| compound | system | method | remark | result |
|---|---|---|---|---|
| β-phase Si₃N₄(0001) at coverages of 6.0 NH₂ nm⁻² and 6.0 NH nm⁻² | reaction N-H* + TiF4 → N-TiF3* + HF (first ligand exchange), lateral cell size 1.50 nm² | rev-vdW-DF2//r2SCAN+rVV10 | not checked against measurements | E_ads before reaction (negative = bound) -1.01 eV; reaction energy with reactants and products at infinite separation 0.46 eV; reaction energy from separated reactants to separated products at the most favorable site found 0.49 eV; reaction energy ΔE from non-interacting reactants to adsorbed products, desorption not included 0.28 eV; desorption energy of the gas-phase product 0.18 eV |
| OH-terminated α-cristobalite SiO₂(101) with 4.9 OH nm⁻² as single silanols | reaction Ga-O-H* + SiMe3(NMe2) → Ga-O-SiMe3* + HNMe2 (next cycle's ligand exchange; following O-H* + GaMe3 → O-GaMe2* + CH4 and then O-GaMe2* + H2O → O-GaMe(OH)* + CH4 and then O-GaMe(OH)* + H2O → O-Ga(OH)2* + CH4; the grafted Ga is bonded to one O and one OH of the surface), lateral cell size 1.63 nm² | HSE06-D3(BJ)//r2SCAN+rVV10 | not checked against measurements; includes a rearrangement of the surface; the starting surface has a lower form | E_ads before reaction (negative = bound) -1.43 eV |